WPt₅ (No. 189), +3% uniaxial strain along [1-100], other dimensions held by DFT-r2SCAN (remark: without LO-TO splitting) → highest optical phonon frequency at Γ 173 cm-1
CuMgPtSb (No. 216) by N12 (remark: without LO-TO splitting) → highest optical phonon frequency at Γ 227 cm-1